Computed values

r2SCAN+rVV10 gives Ca₄Al₅NiO₁₃ (calcium aluminum nickel oxide) [No. 1] (distant dopant pair) a M_tot per cell of 6 μ_B and a highest spin magnetic moment among all atomic sites of 1.972 μ_B.
PBEsol predicts that Cd on the Bi site (Cd_Bi) (6-fold site) in Bi3 O7 Sb1 [No. 2] (1/12 substitution) has a M_tot per cell of 0.999 μ_B and a highest spin magnetic moment among all atomic sites of 0.123 μ_B.
TASK gives a neutral O vacancy (site 7 of 8) in MgFe2P2O8 [P1] (26-atom cell) a M_tot per cell of 16 μ_B and a highest spin magnetic moment among all atomic sites of 3.834 μ_B.
PBEsol predicts that B substituting for C (2-fold site) in CsC2N5 [C2/c] (1 in 8) has a M_tot per cell of 1 μ_B and a highest spin magnetic moment among all atomic sites of 0.322 μ_B.
TASK predicts that Cs2 Fe2 I7 Te1 [No. 1] (distant dopant pair) (remark: not the ground state) has a M_tot per cell of 18 μ_B and a highest spin magnetic moment among all atomic sites of 3.778 μ_B.
LDA gives Sb substituting for S (site 2 of 4) in Hf3SnS4Se4 [P3m1] (1 in 12) (remark: doubtful) a M_tot per cell of 0.000 μ_B and a highest spin magnetic moment among all atomic sites of 0.000 μ_B.
PBEsol+D3 predicts that a neutral Se-on-P antisite (Se_P) in Al1 P1 Se3 [No. 12] (simulation box of 30 atoms) (remark: doubtful) has a M_tot per cell of 0.000 μ_B and a highest spin magnetic moment among all atomic sites of 0.000 μ_B.
r2SCAN predicts that Co on the Nb site (Co_Nb) in lithium niobite (LiNbO₂) (12.5% Co doping) has a M_tot per cell of 4 μ_B and a highest spin magnetic moment among all atomic sites of 2.457 μ_B.
rVV10 predicts that O on the F site (O_F) in F2 Ni1 S6 [No. 12] (1/8 substitution) has a M_tot per cell of 1 μ_B and a highest spin magnetic moment among all atomic sites of 0.483 μ_B.
GAM predicts that Ge on the B site (Ge_B) in B1 Mg3 N3 [No. 194] (1/8 substitution) has a M_tot per cell of 1 μ_B and a highest spin magnetic moment among all atomic sites of 0.234 μ_B.
OFR2 predicts that a neutral Pb-on-Ru antisite (Pb_Ru) in PbRu₂O₆ (lead ruthenium oxide) [No. 162] (simulation box of 27 atoms) (remark: doubtful: a missing or small moment may come from starting with too little spin, or none) has a M_tot per cell of 0.017 μ_B and a highest spin magnetic moment among all atomic sites of 0.006 μ_B.
r2SCAN gives Ti substituting for Ag in orthorhombic AgCNS [Pnnm] (1 in 8) a M_tot per cell of 1 μ_B and a highest spin magnetic moment among all atomic sites of 1.224 μ_B.
TASK predicts that Bi substituting for Sn in Ba3HfSn2O9 [P-3m1] (25% Bi) (remark: doubtful) has a M_tot per cell of 0.441 μ_B and a highest spin magnetic moment among all atomic sites of 0.093 μ_B.
r2SCAN predicts that Sb on the Mg site (Sb_Mg) in Li₂MgCl₄ (lithium magnesium chloride) [No. 65] (1/4 substitution) has a M_tot per cell of 0.998 μ_B and a highest spin magnetic moment among all atomic sites of 0.382 μ_B.
PBEsol predicts that Nb on the La site (Nb_La) in orthorhombic LaTaO₄ (1/4 substitution) (remark: doubtful) has a M_tot per cell of 1.464 μ_B.
LDA predicts that Al on the Ni site (Al_Ni) in wolframite-type NiMoO₄ [No. 13] (1/4 substitution) (remark: not the ground state) has a M_tot per cell of 4.999 μ_B and a highest spin magnetic moment among all atomic sites of 1.297 μ_B.